r2SCAN with HSE06 band edges run on normal spinel MgAl2O4, Mn_{Al} defect (remark: such peaks were too low in GaN; this method missed its lab check on levels) finished: free-to-bound emission peak (radiative electron capture, initial q = +1) = 2.35 eV
r2SCAN with HSE06 band edges run on rutile SnO2 (P42/mnm), Pt_{Sn} defect (remark: such peaks were too low in GaN) finished: free-to-bound emission peak (radiative electron capture, initial q = +1) = 1.05 eV
r2SCAN with HSE06 band edges run on wurtzite BeO, Au_{Be} defect (remark: such peaks were too low in GaN; this method missed its lab check on levels) finished: free-to-bound emission peak (radiative electron capture, initial q = 0) = 4.78 eV
r2SCAN with HSE06 band edges + a polaron self-interaction correction run on alpha-quartz GeO2, B_{Ge} defect (remark: such peaks were too low in GaN; this method missed its lab check on levels) finished: free-to-bound emission peak (radiative electron capture, initial q = 0) = 1.04 eV
r2SCAN with HSE06 band edges run on alpha-Al2O3 (R-3c), interstitial P (remark: a lower state may be missing; an unsure finite-size correction; such peaks were too low in GaN) finished: free-to-bound emission peak (radiative electron capture, initial q = +4) = 3.73 eV
r2SCAN+rVV10 with HSE06 band edges run on ordered AlSb0.5As0.5 (P-4m2), Mn_{Al} defect, an ordered alloy (remark: such peaks were too low in GaN; this method missed its lab check on levels) finished: free-to-bound emission peak (radiative electron capture, initial q = 0) = 0.60 eV
r2SCAN+rVV10 with HSE06 band edges run on ordered Mg0.75Cd0.25Te (P-43m), B_{Te} defect, an ordered alloy (remark: such peaks were too low in GaN) finished: free-to-bound emission peak (radiative electron capture, initial q = 0) = 1.05 eV
r2SCAN with HSE06 band edges run on rhombohedral BaTiO3, Pb_{Ti} defect (remark: such peaks were too low in GaN) finished: PL band maximum ħω_max for radiative capture of a VBM hole in charge state -2 = 1.99 eV
r2SCAN with HSE06 band edges run on ordered Ga0.75Al0.25P (P-43m), Zr_{Al} defect, an ordered alloy (remark: such peaks were too low in GaN; this method missed its lab check on levels) finished: PL band maximum ħω_max for radiative capture of a VBM hole in charge state 0 = 1.36 eV
r2SCAN with HSE06 band edges run on diamond (C), Zn_{i} defect (remark: a lower state may be missing; not converged with the cell's size; such peaks were too low in GaN) finished: PL band maximum ħω_max for radiative capture of a VBM hole in charge state -1 = 2.51 eV
r2SCAN+rVV10 with HSE06 band edges run on 2H-MoTe2 (P63/mmc), Rh on Mo's site (remark: such peaks were too low in GaN) finished: free-to-bound emission peak (radiative electron capture, initial q = +1) = 0.61 eV
r2SCAN+rVV10 with HSE06 band edges run on Ge4SeS3 (P-1), interstitial Si, an ordered alloy (remark: a lower state may be missing; such peaks were too low in GaN) finished: PL band maximum ħω_max for radiative capture of a VBM hole in charge state +1 = 0.46 eV